Calculated properties

| Formula | Space group | Functional | Remark | Result | lab value |
|---|---|---|---|---|---|
| nickel(III) chloride | P312 | r2SCAN+U+rVV10 | - | electron density of states mass 11 m_e; effective density of conduction states at 300 K 9.6e+20 per cm³; distance to the next conduction band of its spin 0.00 eV; distance to the conduction bottom of the other spin 0.03 eV; hole mass 6.9 m_e; hole density of states mass 7.6 m_e | - |
| Nb2PbK2O7 | I4/mmm | DFT-r2SCAN | - | electrons per atom (filled shells, Nb 4d) 2.5; band centre from the valence band top (filled shells, Nb 4d) -3.80 eV; electrons per atom (filled shells, O 2p) 4.9; band centre from the valence band top (filled shells, O 2p) -2.30 eV | - |
| LaYAu2 | P4/mmm | DFT-r2SCAN | - | plasma frequency 4.97 eV; rms Fermi velocity 6.34 ×10⁵ m/s; resistivity times mean free path 13.2 ×10⁻¹⁶ Ω m²; lowest plasma frequency 4.71 eV; highest plasma frequency 5.46 eV; resistivity times mean free path along best axis 11.0 ×10⁻¹⁶ Ω m² | - |
| AlNi12V3 | P4/mmm | DFT-r2SCAN | - | states at the Fermi level 0.75 per eV per atom | - |
| OsBaF6 | R-3 | DFT-r2SCAN | - | effective density of valence states at 300 K 2e+21 per cm³; distance to the valence top of the other spin 0.67 eV | - |
| Cu4P | I-42m | DFT-r2SCAN | - | mean Bader charge (Cu) 0.17 e; mean Bader charge (P) -0.67 e | - |
| magnesium hydroxide fluoride | Pnma | DFT-r2SCAN | - | field gradient Vzz (Mg) 0.52 ×10²¹ V/m²; field gradient's asymmetry (Mg) 0.88; quadrupole coupling size (Mg) 2.52 MHz; highest NQR line (Mg) 0.681 MHz; field gradient Vzz (O) 12.4 ×10²¹ V/m²; field gradient's asymmetry (O) 0.05 | - |
| TaRb2SBr5 | I4mm | r2SCAN+rVV10 | - | electron density of states mass 3.1 m_e; effective density of conduction states at 300 K 1.4e+20 per cm³; distance to the next conduction band 0.67 eV; hole mass 1.5 m_e; hole density of states mass 4.1 m_e; effective density of valence states at 300 K 2.1e+20 per cm³ | - |
| TiCu3S4 | I-42m | DFT-r2SCAN | metallic, and in good metals electrons carry most of the heat | bulk over shear modulus 5.76; longitudinal sound speed 5.03 km/s; transverse sound speed 1.89 km/s; mean sound speed 2.14 km/s; Debye temperature 242 K; minimum lattice thermal conductivity 0.70 W/(m K) | - |
| NbCu2NaS4 | Ama2 | DFT-r2SCAN | - | quadrupole coupling size (Nb) 31.2 MHz; highest NQR line (Nb) 5.18 MHz | - |
| SrO3 | Aea2 | GW (G₀W₀@r2SCAN) | - | computed least direct gap 5.84 eV; quasiparticle weight at valence top 0.78; quasiparticle weight at conduction bottom 0.82; computed band gap with spin-orbit coupling 5.84 eV; computed least direct gap with spin-orbit coupling 5.84 eV | - |
| ScZr2NiIr2Al3 | Amm2 | DFT-r2SCAN | metallic, and in good metals electrons carry most of the heat | bulk over shear modulus 2.78; longitudinal sound speed 5.27 km/s; transverse sound speed 2.60 km/s; mean sound speed 2.92 km/s; Debye temperature 340 K; minimum lattice thermal conductivity 0.89 W/(m K) | - |
| Ba4SiP4 | P-43n | r2SCAN+rVV10 | - | gap slope with pressure -17.6 meV/GPa; computed gap slope with log volume 0.80 eV; computed least direct gap slope with log volume 0.80 eV; hydrostatic bulk modulus 45.4 GPa | - |
| Ti3Pd2Zn | P4mm | DFT-r2SCAN | - | elastic constant (C11) 196 GPa; elastic constant (C12) 112 GPa; elastic constant (C13) 136 GPa; elastic constant (C33) 157 GPa; elastic constant (C44) 78.1 GPa; elastic constant (C66) 76.6 GPa | - |
| Ba3Sc2WO9 | P-3m1 | DFT-r2SCAN | - | gap slope with pressure -7.6 meV/GPa; computed gap slope with log volume 1.09 eV; computed least direct gap slope with log volume 1.33 eV; hydrostatic bulk modulus 143 GPa | - |
| vanadium trifluoride oxide | P2_1/c | r2SCAN+rVV10 | - | shear modulus 20.0 GPa; Young's modulus 46.7 GPa; Poisson ratio 0.17; density 3.50 g/cm³; hydrostatic bulk modulus 21.1 GPa; universal anisotropy index 1.1 | VOF3 (phase not stated): density 2.459 g/cm³ (293 K, pycnometry) |